Calculations on KHClI (Pm) with DFT (r2SCAN) (remark: doubtful) yield a hole effective mass m_h* harmonically averaged over directions of 1.458 m_0.

With DFT (r2SCAN), we obtain for SrHfIrAl (F-43m) a hole effective mass m_h* harmonically averaged over directions of 0.374 m_0.

Calculations on MgCd₂HgS₂Se₂ (Pm, #6) with mBEEF (remark: doubtful) yield a hole effective mass m_h* harmonically averaged over directions of 0.366 m_0.

With DFT-LDA, we obtain for Sr₂OBr₂ (Ibam, #72) (remark: doubtful) a hole effective mass m_h* harmonically averaged over directions of 2.172 m_0.

Calculations on the magnesium mercury zinc telluride MgHg₂Zn₃Te₆ (P3m1, #156) with DFT (PBEsol) yield a hole effective mass m_h* harmonically averaged over directions of 0.119 m_0, a Voigt–Reuss–Hill shear modulus of 16.58 GPa, an E_VRH of 44.16 GPa, an elastic constant C11 of 66.38 GPa and an elastic constant C12 of 34.03 GPa.

Calculations on GaB₃P₄ (Cm, #8) with DFT (PBEsol) (remark: doubtful: the gap is so narrow that the bands may be inverted) yield a hole effective mass m_h* harmonically averaged over directions of 0.325 m_0.

Calculations on the scandium gallium aluminum nitride ScGaAl₂N₄ (Pmm2, #25) with DFT (r2SCAN) (remark: doubtful) yield a hole effective mass m_h* harmonically averaged over directions of 0.893 m_0.

With mBJ, we obtain for the yttrium tin telluride Y₂SnTe₄ (C2/m, #12) a hole effective mass m_h* harmonically averaged over directions of 0.596 m_0.

With DFT (r2SCAN), we obtain for MnAl2S2Se2 (P1) (remark: doubtful: two programs disagree under PBEsol) a hole effective mass m_h* harmonically averaged over directions of 1.264 m_0.

Calculations on IrPS (Pmn2₁, #31) with r2SCAN-L yield a hole effective mass m_h* harmonically averaged over directions of 0.446 m_0.

Calculations on Sr2CaTe3 (P-3m1) with DFT (PBEsol) yield a hole effective mass m_h* harmonically averaged over directions of 0.318 m_0, a Voigt–Reuss–Hill shear modulus of 22.91 GPa, an E_VRH of 57.05 GPa, an elastic constant C11 of 65.83 GPa and an elastic constant C12 of 19.25 GPa.

With LMBJ, we obtain for SrPbS₂O₈ (P3̄m1, #164) a hole effective mass m_h* harmonically averaged over directions of 1.814 m_0.